At the PBEsol level, monoclinic MnAuO₃ (100) in No. 11 (4.4 Å thick film) (remark: not the ground state) shows a maximum local spin moment of 3.215 μB.
According to SOGGA, a P-on-S substitution (site 1 of 3) in hexagonal BeLa₃LuS₇ in No. 173 (1 out of 14) has a maximum local spin moment of 0.244 μB.
At the r2SCAN+rVV10 level, monoclinic Rb₅SrK₂Zn₄Ge₄ in No. 8 (two solute atoms far from each other) shows a maximum local spin moment of 0.000 μB and a defect pairing energy (negative when pairing is favourable) of -0.098 eV.
According to HISS, tetragonal Cd₄MnS₄Se (100) in No. 82 (9.2 Å thick film) has a maximum local spin moment of 4.467 μB.
At the DD-r2SCANH level, a Mo-on-Al substitution in orthorhombic alumina (Al₂O₃) in No. 60 (12.5% Mo doping) (remark: doubtful: differences from other cells or methods may come from unequal k-meshes, smearings or other settings) shows a maximum local spin moment of 1.900 μB.
According to r²SCAN, a Mn-on-vanadium substitution in α-vanadium pentoxide (1 out of 8) (remark: doubtful) has a maximum local spin moment of 1.613 μB.
According to PBEsol, monoclinic Ta₂VO₆ (010) in No. 12 (3.7 Å thick film) has a maximum local spin moment of 1.746 μB.
According to OFR2, an Au-on-W substitution in 2H-tungsten disulfide in No. 194 (1 out of 8) has a maximum local spin moment of 0.369 μB.
According to HSE06, a (100) film of MnGe4Se5 (about 9 Å thick, with Pb for the outermost Ge) has a maximum local spin moment of 4.470 μB.
According to vdW-DF2, double perovskite Ca₂FeReO₆ (010) (5.5 Å thick film) has a maximum local spin moment of 3.042 μB.
According to HSE06, monoclinic RuInO₄ in No. 13 (remark: not the ground state) has a maximum local spin moment of 1.717 μB.
According to BEEF-vdW, a neutral N interstitial in cubic Sr₃LaFe₄O₁₂ in No. 229 (supercell of 40 atoms) has a maximum local spin moment of 3.130 μB.
According to r2SCAN+D3(BJ), tetragonal Mo₄AlS₈ (001) in No. 119 (9.7 Å thick film) has a maximum local spin moment of 0.224 μB.
According to vdW-DF2, a 2D sheet of monoclinic MgMn₂Cl₆ in No. 12 (1 ML) (remark: not the ground state) has a maximum local spin moment of 4.453 μB.
At the PBEsol level, tetragonal manganese selenide (MnSe) in No. 119 shows a maximum local spin moment of 4.014 μB.
According to LDA, a 2D sheet of monoclinic MoTlOI₄ in No. 5 (thickness of 3 layers) (remark: not the ground state) has a maximum local spin moment of 0.624 μB.
At the HISS level, rhombohedral PdNiF₆ (112̄0) in No. 148 (7.4 Å thick film) shows a maximum local spin moment of 1.815 μB.
According to EV93, a neutral H interstitial in tetragonal Cs₂PbCl₂At₂ in No. 139 (supercell of 35 atoms) (remark: doubtful: differences from other cells or methods may come from unequal k-meshes, smearings or other settings) has a maximum local spin moment of 0.337 μB.
According to r²SCAN, LaCrF6 in Fm-3m has a maximum local spin moment of 2.548 μB.
At the OFR2 level, cubic CsKNaUCl₆ in No. 216 shows a maximum local spin moment of 2.856 μB.
According to r2SCAN+rVV10, monoclinic CoP₂O₇ in No. 5 has a maximum local spin moment of 3.292 μB.
At the PBEsol level, orthorhombic UVC₂ (100) in No. 62 (5.5 Å thick film) (remark: doubtful: differences from other cells or methods may come from unequal k-meshes, smearings or other settings) shows a maximum local spin moment of 1.059 μB.
According to HISS, monoclinic BaCuCoF₆ (100) in No. 5 (5.6 Å thick film) has a maximum local spin moment of 2.638 μB.
At the revM11 level, monoclinic LaNdAl₂O₂Se₄ in No. 8 shows a maximum local spin moment of 3.288 μB.
At the HSE06 level, a neutral Pd vacancy defect (site 4 of 4) in tetragonal Pd₉Ni₂Te in No. 123 (supercell of 24 atoms) shows a maximum local spin moment of 1.564 μB.
At the HSE06 level, tetragonal BaCoAuP (100) in No. 129 (3.8 Å thick film) (remark: doubtful: a missing or small moment may come from starting with too little spin, or none) shows a maximum local spin moment of 0.000 μB.
According to vdW-DF-C09, the (001) surface of cubic iron (Fe) in No. 225 (6.8 Å thick film) (remark: doubtful) has a maximum local spin moment of 2.651 μB.
At the rVV10 level, Mn2GeBr6 in C2/m shows a maximum local spin moment of 4.516 μB.
At the HSE06 level, trigonal TiMnCrO₆ in No. 149 (remark: not the ground state) shows a maximum local spin moment of 2.909 μB.
At the HSE06 level, monoclinic iron(II) tantalate (FeTa₂O₆) in No. 12 shows a maximum local spin moment of 3.573 μB. As measured, FeTa2O6 (P42/mnm) has an ordered moment of 4.08 μB (for Fe).
At the HSE06 level, trigonal Cs₂FeF₆ (112̄0) in No. 164 (9.1 Å thick film) shows a maximum local spin moment of 3.414 μB.
At the r2SCAN+rVV10 level, Sr2Mn2OSe2F2 in I4/mmm shows a maximum local spin moment of 4.117 μB.